We ran r2SCAN on AlCo₂FeC in P4/mmm and found that its density of electronic states g(E) within roughly 0.2 eV on either side of the Fermi level is 0.425 states/eV per atom, its spin polarisation in the vicinity of the Fermi level is -19.56 % and its maximum local spin moment is 2.110 μB.

We ran HSE06 on ZnSnSbP in Cc and found that its average volume per atom is 26.9 Å^3/atom.

We ran r2SCAN on GaMoNbSc in P4mm (+1% equibiaxial strain in (110), other strain components zero) (remark: without LO-TO splitting) and found that its highest optical phonon frequency at Γ is 262 1/cm.

We ran LDA on magnesium telluride (MgTe) in Fm3̄m (remark: doubtful: it includes the strain energy of another functional's geometry) and found that its total energy per atom referenced to the zinc-blende (B3) structure is -17.45 meV/atom.